orthorhombic La₅IrSb₂ (space group Pnma) by r2SCAN+rVV10 -> Sb 5s orbital occupancy per atom 1.5, band center ε_5s − EF of occupied Sb states -9.39 eV, Sb 5p orbital occupancy per atom 3.7, band center ε_5p − EF of occupied Sb states -2.65 eV
tetragonal La₄Mg₃ (space group I4/mmm) by r²SCAN -> La 5d orbital occupancy per atom 2.5, band center ε_5d − EF of occupied La states -0.90 eV, La 4f orbital occupancy per atom 0.1, band center ε_4f − EF of occupied La states -0.54 eV
tetragonal Zr₂GeSiSe₂ (space group P4̄m2) by r²SCAN -> Si 3p orbital occupancy per atom 2.8, Se 4p orbital occupancy per atom 4.5, band center ε_4p − EF of occupied Se states -4.21 eV
tetragonal AgCdInF₆ (space group P4₂nm) by r²SCAN -> In 5p orbital occupancy per atom 0.5, In 5p-band center vs. VBM (occupied states) -4.89 eV, F 2p orbital occupancy per atom 5.7, F 2p-band center vs. VBM (occupied states) -4.09 eV
orthorhombic KNaGeF₆ (space group Pnma) by r²SCAN -> F 2p orbital occupancy per atom 5.6, F 2p-band center vs. VBM (occupied states) -1.37 eV
monoclinic Ba₃Cr₂O₈ (space group Cc) by r2SCAN+U -> Ba 5p orbital occupancy per atom 5.9, Ba 5p-band center vs. VBM (occupied states) -12.44 eV, Cr 3d orbital occupancy per atom 3.9, Cr 3d-band center vs. VBM (occupied states) -5.03 eV, O 2p orbital occupancy per atom 4.9, O 2p-band center vs. VBM (occupied states) -4.02 eV
Ca5Pb9MnSi9O33 (space group P-6) by r2SCAN+U -> Pb 6s orbital occupancy per atom 1.8, Pb 6s-band center vs. VBM (occupied states) -6.07 eV, Pb 6p orbital occupancy per atom 1.0, Pb 6p-band center vs. VBM (occupied states) -3.49 eV, Mn 3d orbital occupancy per atom 5.2, Mn 3d-band center vs. VBM (occupied states) -1.68 eV
orthorhombic La₄AlGe₃ (space group Pmm2) by r²SCAN -> Ge 4s orbital occupancy per atom 1.3, band center ε_4s − EF of occupied Ge states -8.39 eV, Ge 4p orbital occupancy per atom 2.8, band center ε_4p − EF of occupied Ge states -2.35 eV
cubic NaPrTe₂ (space group Fd3̄m) by r2SCAN+rVV10 -> Pr 5d orbital occupancy per atom 1.9, Te 5s orbital occupancy per atom 1.7, Te 5s-band center vs. VBM (occupied states) -10.01 eV, Te 5p orbital occupancy per atom 4.8, Te 5p-band center vs. VBM (occupied states) -1.58 eV
rhombohedral La₂RhAg (space group R3m) by r²SCAN -> Ag 4d orbital occupancy per atom 9.8, band center ε_4d − EF of occupied Ag states -5.04 eV
trigonal FrK₂Sc(PO₄)₂ (space group P3̄m1) by r²SCAN -> K 3p orbital occupancy per atom 6.0, K 3p-band center vs. VBM (occupied states) -11.84 eV, Sc 3d orbital occupancy per atom 1.2, Sc 3d-band center vs. VBM (occupied states) -3.67 eV, P 3p orbital occupancy per atom 1.1, P 3p-band center vs. VBM (occupied states) -4.83 eV
Na3Fe3(PO4)4 (space group C2/c) by r2SCAN+U -> Fe 3d orbital occupancy per atom 5.6, Fe 3d-band center vs. VBM (occupied states) -5.79 eV, P 3p orbital occupancy per atom 1.0, P 3p-band center vs. VBM (occupied states) -5.05 eV, O 2p orbital occupancy per atom 5.1, O 2p-band center vs. VBM (occupied states) -2.89 eV
monoclinic KCu₄MgV₃O₁₃ (space group P2₁/m) by r2SCAN+U -> O 2p orbital occupancy per atom 5.0, O 2p-band center vs. VBM (occupied states) -2.71 eV
SrLa2Pd4As4 (space group Pmmm) by r²SCAN -> La 5d orbital occupancy per atom 2.0, band center ε_5d − EF of occupied La states -2.94 eV, La 4f orbital occupancy per atom 0.2, band center ε_4f − EF of occupied La states -2.17 eV, Pd 4d orbital occupancy per atom 9.2, band center ε_4d − EF of occupied Pd states -3.51 eV
tetragonal Mn₂FeNi (space group I4̄m2) by r²SCAN -> Mn 3d orbital occupancy per atom 5.7, band center ε_3d − EF of occupied Mn states -3.05 eV, Fe 3d orbital occupancy per atom 6.7, band center ε_3d − EF of occupied Fe states -2.76 eV, Ni 3d orbital occupancy per atom 8.8, band center ε_3d − EF of occupied Ni states -2.28 eV
orthorhombic Hf₂Pt₂CuZn (space group Ibam) by r²SCAN -> Zn 3d orbital occupancy per atom 10, band center ε_3d − EF of occupied Zn states -7.55 eV
tetragonal C₂₄H₂₈LiN₈S₄Sm (space group I4̄) by r2SCAN+rVV10 -> H 1s orbital occupancy per atom 0.6, H 1s-band center vs. VBM (occupied states) -5.50 eV, S 3p orbital occupancy per atom 4.4, S 3p-band center vs. VBM (occupied states) -1.41 eV
monoclinic CsRbHgCl₄ (space group P2₁/m) by r2SCAN+rVV10 -> Cl 3p orbital occupancy per atom 5.7, Cl 3p-band center vs. VBM (occupied states) -1.28 eV
Sc6Si2SbSe3 (space group C2/m) by r²SCAN -> Sc 3d orbital occupancy per atom 1.8, band center ε_3d − EF of occupied Sc states -2.68 eV, Si 3p orbital occupancy per atom 3.4, band center ε_3p − EF of occupied Si states -1.96 eV, Sb 5s orbital occupancy per atom 1.6, band center ε_5s − EF of occupied Sb states -9.91 eV
Ca5MgCu (space group P4/mmm) by r²SCAN -> Cu 3d orbital occupancy per atom 9.9, band center ε_3d − EF of occupied Cu states -2.94 eV
hexagonal Y₃CuAl₅ (space group P6̄2m) by r²SCAN -> Y 4d orbital occupancy per atom 2.2, band center ε_4d − EF of occupied Y states -2.08 eV, Cu 3d orbital occupancy per atom 9.7, band center ε_3d − EF of occupied Cu states -3.74 eV, Al 3p orbital occupancy per atom 2.3, band center ε_3p − EF of occupied Al states -2.75 eV
rhombohedral Ti₃W(PO₄)₆ (space group R3) by r²SCAN -> Ti 3d orbital occupancy per atom 1.9, Ti 3d-band center vs. VBM (occupied states) -3.90 eV, W 5d orbital occupancy per atom 3.1, W 5d-band center vs. VBM (occupied states) -5.64 eV, P 3p orbital occupancy per atom 1.0, P 3p-band center vs. VBM (occupied states) -5.17 eV
monoclinic Ga₂Al₂GeO₈ (space group C2/m) by r²SCAN -> Ge 4s orbital occupancy per atom 0.6, Ge 4s-band center vs. VBM (occupied states) -7.73 eV, Ge 4p orbital occupancy per atom 1.0, Ge 4p-band center vs. VBM (occupied states) -4.52 eV, O 2p orbital occupancy per atom 5.1, O 2p-band center vs. VBM (occupied states) -2.68 eV
tetragonal Nb₉Pt₄Ga (space group I4/mcm) by r²SCAN -> Ga 4p orbital occupancy per atom 2.4, band center ε_4p − EF of occupied Ga states -2.92 eV